When a nitrogen substitutional on oxygen paired with a nitrogen substitutional on oxygen in polar orthorhombic HfO2 (space group Pca21) (charge -1, spin 1/2, on the O site with 3 Hf at a mean 2.10 Å and the O site with 4 Hf at a mean 2.18 Å, about C1 symmetry, nucleus: O with 4 Hf at 2.12 to 2.26 Å, 2.8 Å from the atom with the most spin) is calculated with HSE (remark: this charge is never the stable one; the electron may be partly the host's own), the p-orbital spin population in the atom's PAW sphere is 0.019 electrons.